Simulation summary

At the LAK on r²SCAN geometries level, α-Ga2O3 (R-3c) doped with Si on 6.25% of the Ga sites (2.6×10²¹ cm⁻³) (regularly spaced neutral dopants, constrained to the pristine r2SCAN cell, no SO coupling) (remark: the same calculation in HSE06 missed its lab check) shows a Fermi energy measured from the top of the valence band of 5.452 eV, a conduction-electron optical mass m_opt of 0.547 mₑ and a ħω_p of 2.56 eV. At the HSE06 on r²SCAN geometries level, AlP (F-43m) with Si on 3.12% of the Al sites (7.6×10²⁰ cm⁻³) (periodic array of neutral dopants, at the undoped r2SCAN lattice, no spin-orbit coupling) (remark: this method missed its lab check) shows a Fermi energy measured from the top of the valence band of 2.586 eV, a conduction-electron optical mass m_opt of 0.421 mₑ and a ħω_p of 1.58 eV. According to TASK on r²SCAN geometries, GaP (F-43m) at a substitutional Se doping level of 7.7×10²⁰ cm⁻³ (P-site dopant fraction x = 3.12%) (regularly spaced neutral dopants, constrained to the pristine r2SCAN cell, no SO coupling) (remark: the same calculation in HSE06 missed its lab check; the sampled k-points may miss some valleys) has a Fermi energy measured from the top of the valence band of 2.588 eV, a conduction-electron optical mass m_opt of 0.402 mₑ and a ħω_p of 1.63 eV. According to LAK on r²SCAN geometries, BAs (F-43m) with Si on 1.56% of the B sites (5.7×10²⁰ cm⁻³) (periodic array of neutral dopants, at the undoped r2SCAN lattice, no spin-orbit coupling) (remark: the same calculation in HSE06 missed its lab check) has a Fermi energy measured from the top of the valence band of 1.852 eV, a conduction-electron optical mass m_opt of 0.341 mₑ and a ħω_p of 1.52 eV.